Computed values

[AM05] Hf2ZrNi4Ge2Si2 (space group Imm2, #44) (remark: doubtful: it includes the strain energy of another functional's geometry): mixing enthalpy with respect to Immm Zr3Ni4Ge2Si2 and Immm Hf3Ni4Ge2Si2 = 6.753 meV atom⁻¹